| Compound | Symmetry | System | measured | Method | Remark | Result |
|---|---|---|---|---|---|---|
| InHBr | C2/m | - | - | PBEsol | - | length of lattice vector a 17.65 Å; b 4.372 Å; unit cell dimension c 4.634 Å; density 3.766 g/cm^3; average nearest-neighbour interatomic distance 2.234 Å; lattice angle β of the conventional cell 105.2 degrees |
| Ir₂Pt(010) surface | Cmcm, #63 | 11.6 Å thick film | - | LDA | - | work function Φ 5.99 eV |
| AlB2-type B₂Cr | P6/mmm, #191 | gallium-on-chromium substitution (Ga_Cr), 1/8 substitution | - | PBEsol+DMFT | - | long-time d-shell moment in the paramagnet (maximum over sites) 1.244 μB; max. d-shell μ_inst 2.229 μB |
| IrMnTaTi(110) surface | F4̄3m, #216 | 4.3 Å thick film | - | rMS-RPBEl | - | electronic density of states near the Fermi level (within about 0.2 eV) 0.820 states/eV per atom |
| HfS₂ | I4₁/amd, #141 | phosphorus-on-sulfur substitution (P_S), 1/16 substitution | - | optB88-vdW | doubtful | total spin magnetic moment of the cell 0.220 μB; largest local spin magnetic moment μ_spin 0.044 μB |
| high-pressure clinoenstatite (MgO₃Si) | - | lead-on-silicon substitution (Pb_Si), 1/8 substitution | undoped MgO3Si (enstatite, Pbca): band gap = 8.8 eV (300 K, normal-incidence specular reflectance) | HSE06 | - | computed max. energy gap near EF 4.225 eV; computed occupied-unoccupied gap 4.225 eV |
| GaS | R3̄m, #166 | chromium-on-sulfur substitution (Cr_S), x_Cr = 7.14% | - | rVV10 | - | total spin magnetic moment of the cell 4 μB; largest local spin magnetic moment μ_spin 3.702 μB |
| Hg₅Te₆Zn | P3m1, #156 | neutral missing tellurium atom (V_Te) (site 6 of 6), pure-element reservoirs, 48-atom supercell | - | HSE06 | doubtful: it includes the strain energy of another functional's geometry | defect formation energy 1.58 eV |